Calculated properties

We ran HSE06 + spin-orbit coupling on holes in CaCd2As2 (space group P-3m1) and found that its peak thermoelectric power factor per relaxation time at 600 K for a thermopower magnitude of 100 μV/K or more is 18 ×10¹⁰ W/(m K² s).

We ran r2SCAN + spin-orbit coupling on holes in Zn3WN4 (space group I-42m) and found that its maximum S²σ/τ at 300 K is 26 ×10¹⁰ W/(m K² s), its maximum S²σ/τ at 600 K is 57 ×10¹⁰ W/(m K² s) and its maximum S²σ/τ at 900 K is 72 ×10¹⁰ W/(m K² s).